DFT results

Task: estimate the r2SCAN result for Ru at the Ir(111)/α-quartz SiO2(0001) coincidence interface with O-terminated SiO2 (one solute atom per 0.83 nm², matched at 13:4 surface cells, rotated by 13.9°, SiO2 strained by -0.4% and -0.4%) (remark: not checked against measurements; an idealized interface, with no sites tried inside the SiO2; the partner has distorted; the fracture surfaces are metastable; the bare oxygen-rich face may have a lower form).
Answer: ΔE_seg (free surface) for a solute moving from a bulk Ir substitutional site onto the Ir fracture surface, negative if bound -0.11 eV

Task: estimate the r2SCAN result for Cl segregant at the coincidence interface between Ir(111) and β-Si3N4(0001) (one solute atom per 1.60 nm², matched at 25:3 surface cells, rotated by 30°, Si3N4 strained by 3.2% and 3.2%) (remark: not checked against measurements; an idealized interface, with no sites tried inside the Si3N4; may not be fully relaxed).
Answer: ΔE_seg (free surface) for a solute moving from a bulk Ir substitutional site onto the Ir fracture surface, negative if bound -6.26 eV

Task: estimate the r2SCAN result for Si-doped Σ9 (114)[1-10] symmetric tilt grain boundary of fcc Ir (one solute atom per 1.25 nm²) (remark: not checked against measurements; the parted cell's thin grains changed as it relaxed).
Answer: E_seg^FS (substitutional site in bulk Ir → most stable site on either fracture surface, negative = bound) -1.84 eV

Q: What does r2SCAN give for S at the coincidence interface of Ir(111) with Ti-terminated TiN(111) (one solute atom per 1.02 nm², matched at 16:13 surface cells, rotated by 13.9°, TiN strained by 0.8% and 0.8%) (remark: not checked against measurements; an idealized interface, with no sites tried inside the TiN; the conductor would break within itself first)?
A: The free-surface segregation energy of a solute from a substitutional site in bulk Ir to the TiN fracture surface (negative if bound) is -6.30 eV.